compound & space group & system & method & remark & result \\
\hline
monoclinic ZrO2 & P21/c & La on Zr's site next to N on O's site, charge +3, spin 1/2, on the O site with 3 Zr at a mean 2.09 Å, about C1 symmetry, nucleus: Zr with 7 O at 2.04 to 2.31 Å, 3.08 Å from the atom with the most spin & PBEsol on HSE06 geometries & the isotropic part is numerically unsure by about 3 MHz; the isotropic part lacks core polarization & a$_{iso}$(⁹¹Zr) -18.2 MHz \\
Si(100)-(2×1), with one H on each dimer atom & - & etch step (*Si)2SiI2 + I(g) → (*Si)SiI3 + *Si• (I• breaking the Si-Si back bond; once the site has reacted with 1 HI), 1.18 nm² cell & RPBE//r2SCAN+rVV10 & not checked against measurements; without the halogen atom's spin-orbit coupling & E$_{ads}$ of the reactant prior to reaction (more negative = stronger binding) -0.15 eV \\
Al diffusion along the Σ19 (116)[1-10] symmetric tilt grain boundary in bcc Mo & - & - & RPBE & the same calculation in r2SCAN missed its lab check & energy of substitutional Al relative to the lowest-energy Al configuration there 0.00 eV; relative energy of the substitutional Al–vacancy pair on Mo sites, referenced to the most stable Al state there 0.75 eV; ΔE of the Al interstitial or interstitialcy vs. the most stable Al configuration there 0.22 eV \\
clean (110) facet of NiAl & - & ordered monolayer of the phosphonic acid C18H39O3P (R-PO(OH)2 → RPO3* + H2, R = octadecyl), 4.33 molecules/nm², 1 per cell & rev-vdW-DF2 & not checked against measurements & energy change per molecule on reaction of the gas with the uncoated surface (negative if energy is released) -3.62 eV; monolayer formation energy per unit area from the uncoated surface and the gas (negative if favourable) -15.7 eV/nm²; work function of the bare surface 4.96 eV \\
α-cristobalite SiO2(101) with 4.9 Si-CH3 per nm² & - & recoil ejection of Si(CH3) from the surface, kick along the outward normal to the group Si(CH3) as a whole, which has 3 Si-O bonds to the surface and whose Si lies 2.42 Å below the highest atom, 1.63 nm² cell at 0 K, one trajectory after a recoil of 27.35 eV, the departing fragment being the kicked atoms with any ligands that hung on them, less any that have broken away & r2SCAN molecular dynamics & - & backward pull on the departing fragment at 4.89 fs 9.91 eV/Å; backward pull on the departing fragment at 9.84 fs 12.22 eV/Å; backward pull on the departing fragment at 15.82 fs 9.60 eV/Å; backward pull on the departing fragment at 23.05 fs 6.52 eV/Å; backward pull on the departing fragment at 31.38 fs 6.78 eV/Å; backward pull on the departing fragment at 220.41 fs -0.95 eV/Å \\
ordered Ga$_{0.25}$Al$_{0.75}$P & P$\bar{4}$3m & Pd on the Ga site (Pd$_{\mathrm{Ga}}$), alloy with an ordered atomic arrangement & r²SCAN & this charge state isn't settled & shortest Pd–P separation, defect charge +1 2.34 Å; Δr(Pd) from the lattice site, q = +1 0.19 Å; shortest Pd–P separation, defect charge 0 2.39 Å; Δr(Pd) from the lattice site, q = 0 0.01 Å; shortest Pd–P separation, defect charge -1 2.38 Å; Δr(Pd) from the lattice site, q = -1 0.12 Å \\
amorphous indium-gallium oxide (2:1 In:Ga) & - & In atom (bonded to 6 O; 2.67 Å from the defect) at an O vacancy holding one H (charge +1; as H on metal; the missing O was bonded to 2 In and 1 Ga; nearest metals Ga at 1.9 Å, In at 2.1 Å, In at 2.7 Å, In at 3.3 Å and In at 3.5 Å) & HSE06 on r2SCAN geometries & such values missed their lab check, which had only other elements; a learned potential made the glass & ¹¹⁵In NQCC (C_Q) -322 MHz \\
amorphous In-Ga-Zn-O (In:Ga:Zn = 10:1:1) & - & O atom (bonded to 3 In and 1 Zn; 2.64 Å from the defect) at interstitial H (charge -1; as H on metal; nearest metals In at 1.8 Å, Zn at 2.2 Å, In at 2.8 Å, In at 3.2 Å and In at 3.2 Å) & r²SCAN & not checked against measurements; a learned potential made the glass; usually not the lowest form at this charge; includes a lasting rearrangement of the glass; without the cell's charged background, about 0.2 eV higher per unit of positive charge; with the core hole its sign may differ & O 1s binding energy shift in the initial-state approximation, relative to the O mean in the pristine film 0.10 eV; initial-state O 1s core-level binding energy shift relative to the same atom in the defect-free structure -0.24 eV \\
*CH$_3$CCHC → *CH$_2$CCHC + *H over Rh(100) & - & - & rev-vdW-DF2 & this method missed its lab check & energy barrier for the surface reaction from the adsorbed initial state 0.60 eV \\
TS4 for the aqueous cleavage of the Si-Ge bond in the SiF$_3$-Ge(SiH$_3$)$_3$ cluster model of SiGe by OH⁻ & - & 3 further explicit waters, etchant at 1 mol/L, associative path; at this point: H transfer & B3LYP-D4/C-PCM & - & length of the Si–Ge bond to the leaving group 4.322 Å; imaginary frequency (absolute value) 478 cm-1 \\
reaction Ru(tmm)(CO)3* → Ru(tmm)(CO)2* + CO* on Ru(0001) precovered with 7.5 CO per nm² & - & 1.59 nm² cell, tmm: trimethylenemethane & r2SCAN+rVV10//rev-vdW-DF2 & the same calculation in rev-vdW-DF2 missed its lab check on clean surfaces' barriers; an earlier saddle may be higher; the clean surface's value is doubtful & transition-state energy relative to that on the clean surface, both referenced to the gas phase 0.62 eV \\
β-silicon nitride & - & Cd on the Si site (Cd$_{\mathrm{Si}}$), charge 0, spin 1, about Cs symmetry, nucleus: N with 3 Si at 1.74 to 1.77 Å, 2.86 Å from the atom with the most spin, mean of 2 alike & DD-PBE0 on HSE06 geometries & - & a$_{iso}$(¹⁴N) 2.12 MHz; axial part b of the ¹⁴N hyperfine interaction (A∥ = a$_{iso}$ + 2b) 1.86 MHz; ¹⁴N quadrupole coupling constant e²qQ/h -1.70 MHz; Voronoi spin population of the atom 0.063 electrons \\
borosilicate glass (BSG) with 4 B atoms per 15 Si atoms (Si$_{30}$B$_8$O$_{72}$ cell) & - & one N2 molecule & transition-state theory on r2SCAN on r2SCAN+rVV10 geometries & not checked against measurements; the glass is a bond-switching model; uncertain by an order of magnitude or more; a real film may be far more permeable & log10 permeability in mol/(m s Pa) at 200 °C (dilute-gas limit, median of 5 cells) -25.4; log10 permeability in mol/(m s Pa) at 400 °C (dilute-gas limit, median of 5 cells) -22.1; log10 permeability in mol/(m s Pa) at 900 °C (dilute-gas limit, median of 5 cells) -18.6 \\
copper (Cu) & Fm$\bar{3}$m & pure shear stress on the (111) plane in the [1$\bar{1}$0] direction & r²SCAN & - & ε$_⊥$ (normal to the slip plane) at shear strain γ = 1.4% 0.0 %; ε$_⊥$ (normal to the slip plane) at shear strain γ = 3.5% 0.1 %; ε$_⊥$ (normal to the slip plane) at shear strain γ = 7% 0.2 %; ε$_⊥$ (normal to the slip plane) at shear strain γ = 10.5% 0.3 %; ε$_⊥$ (normal to the slip plane) at shear strain γ = 12.2% 0.3 %; ε$_⊥$ (normal to the slip plane) at shear strain γ = 14% 0.3 % \\
SiO$_2$ (nitrided) on SiC (4H polytype, polar planes) & - & C atom (bonded to 1 H at 1.11 Å and 3 Si at 1.84 to 1.88 Å; bonded to the added H; 1.1 Å into the 4H-SiC from the interface at the C face (000-1) of 4H-SiC) at interstitial H (charge -1; 2.1 Å into the 4H-SiC from the interface at the C face (000-1) of 4H-SiC) in a stack & HSE06 ΔSCF & atoms' shifts narrowly missed their lab check; one small model of the interface & defect-induced shift in the C 1s binding energy of the same atom -2.85 eV \\
amorphous In-Ga-Zn oxide (In:Ga:Zn = 5:1:6) & - & O atom (bonded to 2 In and 1 Zn; 3.95 Å from the defect) at interstitial H (charge -1; as H on metal; nearest metals Zn at 1.7 Å, In at 1.9 Å, Zn at 2.2 Å, Zn at 3.3 Å and Zn at 3.3 Å) & r²SCAN & such values missed their lab check; a learned potential made the glass; usually not the lowest form at this charge & ¹⁷O quadrupole coupling C_Q (eQV_zz/h) 3.18 MHz; EFG tensor asymmetry 0.42 \\